At the r²SCAN level, the Pd_C defect in Ti2CN [I41/amd] (an ordered alloy) shows a QTAIM atomic charge q(Pd) of -1.00 e, a magnetic moment on the Pd atom of 0 Bohr magnetons, a defect relaxation volume of 13.2 Å3, a d_min(Pd-Ti) of 2.36 Å, a d_min(Pd-C) of 3.03 Å and a d_min(Pd-N) of 3.04 Å.